Simulation summary

CoB [Cmcm] was studied in DFT-PBE, where its density of states within about 0.2 eV of the Fermi level equals 0.350 states/eV per atom and its mean Fermi velocity equals 3.206 10⁵ m/s.
Sn3GePb2 [Imm2] was studied in RPBE, where its density of states within about 0.2 eV of the Fermi level equals 0.200 states/eV per atom.
Ti₂Ga [P6₃/mmc] (under an applied pressure of 7.5 GPa) was studied in DFT-PBEsol, where its density of states within about 0.2 eV of the Fermi level equals 1.087 states/eV per atom.
Sm-type Li (uniaxial [0001] strain of +2%) was studied in BLYP, where its density of states within about 0.2 eV of the Fermi level equals 0.488 states/eV per atom, its mean Fermi velocity equals 7.755 10⁵ m/s, its energy relative to the unstrained cell equals 0.620 meV/atom and its uniaxial stress, positive in tension equals 0.584 GPa.
Within DFT-PBEsol, KSnAs [P63/mmc] (remark: doubtful) is found to have a density of states within about 0.2 eV of the Fermi level of 0.518 states/eV per atom.
Within PW91, Zr₂CTl MAX phase (keeping the Zr₂CSn lattice) is found to have a density of states within about 0.2 eV of the Fermi level of 0.315 states/eV per atom.
Within DFT (LDA), RhNiCu [P3m1] is found to have a density of states within about 0.2 eV of the Fermi level of 1.269 states/eV per atom, a mean Fermi velocity of 2.804 10⁵ m/s, a spin polarisation near the Fermi level of -31.09 % and a largest spin moment on one atom of 0.671 μB.
Cu₄PdNiSn₂ [Pmm2] (biaxial ε∥ = -3%, (001) plane) was studied in DFT-PBEsol, where its density of states within about 0.2 eV of the Fermi level equals 0.375 states/eV per atom, its energy relative to the unstrained cell equals 16.99 meV/atom and its mean in-plane stress, positive in tension equals -6.449 GPa.
L10 PtPd (+1.5% (001) biaxial strain, out-of-plane dimension fixed) was studied in DFT-r2SCAN, where its density of states within about 0.2 eV of the Fermi level equals 1.835 states/eV per atom and its mean Fermi velocity equals 3.222 10⁵ m/s.
RhRu₂Al₃ [P-3m1] was studied in DFT (LDA), where its density of states within about 0.2 eV of the Fermi level equals 0.508 states/eV per atom.
VPtTe₄ [P2/m] (under an applied pressure of 6 GPa) was studied in DFT-PBE, where its density of states within about 0.2 eV of the Fermi level equals 0.535 states/eV per atom, its spin polarisation near the Fermi level equals 41.28 % and its largest spin moment on one atom equals 1.469 μB.
Ge5C3 [Pm] (at 3 GPa) was studied in DFT (LDA), where its density of states within about 0.2 eV of the Fermi level equals 0.298 states/eV per atom.
Within DFT-PBEsol, InSn [P6₃/mmc] is found to have a density of states within about 0.2 eV of the Fermi level of 0.524 states/eV per atom and a mean Fermi velocity of 10.01 10⁵ m/s.
Within DFT-PBE, a sheet of TaSnS4 (+3% biaxial strain in its plane) is found to have a density of states within about 0.2 eV of the Fermi level of 0.392 states/eV per atom, an energy relative to the unstrained cell of 14.65 meV/atom and a mean in-plane stress, positive in tension of 2.044 N/m.
Within DFT-PBEsol, SrLa [Pm-3m] is found to have a density of states within about 0.2 eV of the Fermi level of 1.724 states/eV per atom, a mean Fermi velocity of 2.647 10⁵ m/s and an energy relative to the Cmmm structure of 55.63 meV/atom.
Within DFT-r2SCAN, CuPt-ordered InGaSb₂ is found to have a density of states within about 0.2 eV of the Fermi level of 0.009 states/eV per atom.
Within DFT-PBE, Mo2CoNi [P4/mmm] (remark: doubtful) is found to have a density of states within about 0.2 eV of the Fermi level of 1.448 states/eV per atom and a mean Fermi velocity of 2.581 10⁵ m/s.
Ga₅AsSb₄ [P4/mmm] was studied in DFT-r2SCAN (remark: doubtful), where its density of states within about 0.2 eV of the Fermi level equals 0.418 states/eV per atom.
MoVS2Se2 [P-6m2] (-0.75% biaxial strain in the (0001) plane) was studied in PBE+D3(BJ), where its density of states within about 0.2 eV of the Fermi level equals 0.437 states/eV per atom, its spin polarisation near the Fermi level equals -39.83 %, its largest spin moment on one atom equals 0.624 μB, its energy relative to the unstrained cell equals 1.608 meV/atom and its mean in-plane stress, positive in tension equals -1.724 GPa.
Within revPBE, Be [P6₃/mmc] (biaxial ε∥ = +1.6%, (0001) plane) is found to have a density of states within about 0.2 eV of the Fermi level of 0.066 states/eV per atom, an energy relative to the unstrained cell of 4.180 meV/atom and a mean in-plane stress, positive in tension of 4.947 GPa.
Mn₂STe [P-6m2] (strained +3.6% in shear between [11-20] and [0001]) was studied in DFT (LDA) (remark: doubtful), where its density of states within about 0.2 eV of the Fermi level equals 0.242 states/eV per atom.
Within r²SCAN+rVV10, TaMoSe₄ [P2/m] is found to have a density of states within about 0.2 eV of the Fermi level of 0.513 states/eV per atom.
rock-salt LaP was studied in DFT-PBE (remark: doubtful), where its density of states within about 0.2 eV of the Fermi level equals 0.082 states/eV per atom.
Within DFT-PBE, NbP [P-6m2] (keeping the WP lattice) is found to have a density of states within about 0.2 eV of the Fermi level of 0.285 states/eV per atom and a mean Fermi velocity of 3.493 10⁵ m/s.